With PBEsol, we obtain for tetragonal CeHfN2 (P4/mmm) a heat of formation of -1.65 eV atom⁻¹.
With r2SCAN, we obtain for orthorhombic Ti3Co2Ni2Si5 (Pmm2) (remark: doubtful: it includes the strain energy of another functional's geometry) a heat of formation of -0.55 eV atom⁻¹.
Calculations on monoclinic ordered Sn0.5Si0.5O2 (Cc) with LDA (remark: doubtful: it includes the strain energy of another functional's geometry) yield a heat of formation of -2.27 eV atom⁻¹.
With SevenNet-0 (machine-learned potential), we obtain for tetragonal EuGa3Al (I4mm) a heat of formation of -0.43 eV atom⁻¹.
With SevenNet-l3i5 (machine-learned potential), we obtain for rhombohedral TiMn2B6 (R-3m) a heat of formation of -0.58 eV atom⁻¹.
With PBEsol, we obtain for MgZn2Te3 (P3m1) a heat of formation of -0.52 eV atom⁻¹.
With LDA, we obtain for trigonal Pb3C5 (P3m1) (remark: doubtful: it includes the strain energy of another functional's geometry) a heat of formation of 1.45 eV atom⁻¹.
Calculations on tetragonal La2Sc2PbSi (I4mm) with PET-OMAD-S (machine-learned potential) yield a heat of formation of -0.54 eV atom⁻¹.